Simulation summary

Q: What does GGA-PBEsol give for an InAlP2(010) slab in Cm, No. 8 (thickness t = 10.0 Å)?
A: The surface energy is 0.7 J/m².

Task: estimate the vdW-DF-cx result for a Ge3C(11-20) slab in P3m1, No. 156 (thickness t = 8.9 Å).
Answer: theoretical smallest direct gap 0.245 eV

Task: estimate the LDA result for a CoFe(11-20) slab in R-3m, No. 166 (thickness t = 8.9 Å).
Answer: magnetic moment 2.1 μB per atom

Task: estimate the GGA-PBEsol result for Ca2AsCl in P3m1, No. 156 (biaxially strained by +1.5% in the ordered crystal's own (0001) plane).
Answer: lattice constant a 4.377 Å and lattice constant c 7.156 Å